ordered In₀.₅Ga₀.₅S (R3m, #160), nanosheet, 3-layer slab
functional: PBE+D3(BJ)
cleaving energy: 0.32 J/m²

Li6ZnO4 (P42/nmc), Al substituting for Zn, 1 in 4
functional: DFT-PBE
a-axis length: 6.586 Å
cell length c: 4.701 Å
average distance from the impurity site to the 4 nearest atoms: 1.823 Å
volume change per atom: 0.985 %

LiGaAsI (R3m), (11-20) surface, 12.4 Å film
functional: HSE06@PBE
calculated energy gap: 1.73 eV

SnZnBr₆ (R3, #146), nanosheet, 1-layer-thick film
functional: HSE06@PBE
EA: 4.85 eV

ordered Sn₀.₇₅Ge₀.₂₅O (P2₁, #4), nanosheet, 2-layer slab
functional: rev-vdW-DF2
average nearest-neighbor distance ⟨dNN⟩: 2.058 Å
distance between the outermost atomic planes: 8.828 Å
mean interlayer spacing ⟨d⟩: 5.972 Å

Hf₃S₅Se (P3m1, #156), neutral interstitial hafnium, 36-atom supercell
functional: DFT (LDA)
highest spin moment of any atom: 0.001 Bohr magnetons

ordered InP₀.₅As₀.₅(110) surface (I4̄2d, #122), film thickness 17.2 Å
functional: HSE06+D3(BJ)
calculated lowest direct band-gap energy E_dir: 1.211 eV

ZnCd₂Mg₂S₃Se₂ (P1, #1)
functional: DFT-r2SCAN
volume: 24.3 A^3/atom

N-melilite La₂Si₃N₄O₃(100) surface, film thickness 7.8 Å
functional: vdW-DF-cx
ionization energy: 3.77 eV

BeBrCl (Ima2, #46)
functional: PET-OMAD-S+D3(BJ) (machine-learned potential)
volume: 22.7 A^3/atom

CsNC(010) surface (Amm2, #38), film thickness 11.5 Å
functional: DFT (LDA)
ionization energy: 5.93 eV

Ge2Sn3SiN8 (Pm)
functional: DFT-PBE
remark: doubtful: it includes the strain energy of another functional's geometry
ΔH_mix relative to GeSi₂N₄ (Pm) and GeSn₂N₄ (Pm): 44.31 meV per atom